Calculated properties

Calculations on rhombohedral MgHgZn2S4 (R3m, #160) with DD-RSH-CAM+SOC yield a calculated minimum direct energy gap of 2.446 eV.